We ran r2SCAN+rVV10 on one Kr atom in a-SiO₂ with a low mass density (at one cell's lowest site, centred 3.5 Å from the nearest atom of the undisturbed glass, closest contact Kr to O 3.50 Å) (remark: not checked against measurements; the glass is a bond-switching model) and found that its solution energy (relative to the free gas, negative if bound) is -0.33 eV and its ΔZPE of dissolution is 0.01 eV.